- ZrSi2 in Cmcm, O_i diffusion: r2SCAN+rVV10 on rescaled r2SCAN geometries (remark: not checked against measurements; an unconverged hop may be higher) migration energy Em within the (010) plane excluding ZPE 0.75 eV, activation energy for migration in the (010) plane including r2SCAN zero-point energy 0.72 eV